Simulation summary

Calculations on the 24 Zn atoms in a-GaZnO (Ga:Zn = 2:1) (pristine, quenched model 6) with r2SCAN meta-GGA (remark: not checked against measurements; a learned potential made the glass) yield a width (standard deviation) of the distribution of initial-state 1s shifts over zinc atoms of 0.27 eV, a lowest initial-state Zn 1s BE shift relative to the site average of -0.43 eV and a highest initial-state Zn 1s core-level shift (CLS) with respect to the atoms' mean binding energy of 0.59 eV.